First-principles data

1. subsurface interstitial N in stepped Ru(10-15), 4.9 N/nm² adlayer (5 per cell), weakest-bound atom placed in its most stable position 2.15 to 4.3 Å beneath the surface, all others adsorbed: RPBE on rescaled rev-vdW-DF2 geometries (remark: the same calculation in rev-vdW-DF2 missed its lab check on pure metals) relative energy (on-surface nitrogen taken as zero) 2.57 eV
2. amorphous In-Zn oxide (In:Zn = 1:5), O atom (neighbours Zn at 2.00 Å (which has 5 O), Zn at 2.01 Å (4 O), In at 2.03 Å (4 O), Zn at 2.08 Å (4 O)), defect-free, quenched sample 6, 1 eV broadening, energy scale calibrated to ZnO's measured peak: r2SCAN with a full core hole (remark: such values missed their lab check; a learned potential made the glass) O K-edge absorption threshold (taken at a cross-section of 0.25 Mb) 531.41 eV, O K-edge XAS centroid (528–548 eV) 538.75 eV, O K-edge XANES peak energy (peak 1 of 4) 534.3 eV, absorption peak position E<sub>peak</sub> at the O K edge (peak 2 of 4) 538.5 eV, energy position of peak 3 of 4 in the O K-edge absorption spectrum 542.3 eV, O K-edge XAS peak position (4th of 4 peaks) 545.0 eV
3. amorphous Ga-Zn oxide (Ga:Zn = 1:1), O atom (bonded to 1 Ga and 3 Zn; 3.70 Å from the defect) at interstitial H (charge +1; as a hydroxyl; nearest metals Ga at 2.3 Å, Zn at 2.4 Å, Zn at 2.5 Å, Ga at 2.7 Å and Ga at 2.8 Å): LAK on r2SCAN geometries (remark: such values missed their lab check; a learned potential made the glass) C_Q (e²qQ/h) of ¹⁷O 1.08 MHz
4. vacuum-separated ZrO<sub>2</sub> (001) slab containing 6 cation planes and constructed from the antipolar orthorhombic structure (space group Pbca), hkl with respect to a = 10.1 Å, b = 5.3 Å, c = 5.1 Å, bare surfaces, 1 Si on Zr sites per 53 Å² supercell, dopants at the film centre: r2SCAN+rVV10 (remark: not checked against measurements) mean change on doping in the bond vectors of cation layer 1, counted from the surface, mean of both faces 0.14 Å, mean change on doping in the bond vectors of cation layer 2, counted from the surface, mean of both faces 0.19 Å, mean change on doping in the bond vectors of cation layer 3, counted from the surface, mean of both faces 0.29 Å
5. monolayer WS2, etch step O3(g) → O (on 1 S) + O2 (near the surface, with no covalent bond to it) (O3 breaking its O-O bond), 1.39 nm² cell: rev-vdW-DF2//r2SCAN+rVV10 (remark: not checked against measurements; its electronic state is in doubt) product energy with respect to the separated reactants -1.81 eV
6. hydrogen interstitial (H_i) in a-In-Si-Zn-O with In:Si:Zn = 3:1:2, site average, E<sub>F</sub> at the conduction-band edge, referenced to ½H<sub>2</sub>: DFT (r2SCAN) (remark: a learned potential made the glass; not checked against measurements) E<sub>form</sub>, charge state +1 -0.83 eV, defect formation energy ΔE<sub>f</sub>(q = -1) with q = -1 limited to hydride geometries 1.08 eV
7. amorphous In-Ga-Zn oxide (In:Ga:Zn = 2:1:3), In atom (bonded to 6 O; 3.69 Å from the defect) at an O vacancy holding one H (charge -1; as H on metal; the missing O was bonded to 2 In and 1 Ga; nearest metals Ga at 2.0 Å, In at 2.4 Å, In at 2.4 Å, Zn at 3.1 Å and Ga at 3.1 Å): DFT (r2SCAN) (remark: such values missed their lab check, which had only other elements; a learned potential made the glass; it may ionize in a larger cell; metals trap two of the electrons, and in HSE06 such forms are almost never as stable as charge +1; includes a lasting rearrangement of the glass) C_Q (e²qQ/h) of ¹¹⁵In 164 MHz, EFG asymmetry parameter η 0.60
8. amorphous In-Ga mixed oxide with a molar In-to-Ga ratio of 1:2, In atom (bonded to 5 O at 2.01 to 2.56 Å), melt-quench model no. 5, without defects: LAK on r2SCAN geometries (remark: such values missed their lab check, which had only other elements; a learned potential made the glass) C_Q (e²qQ/h) of ¹¹⁵In 385 MHz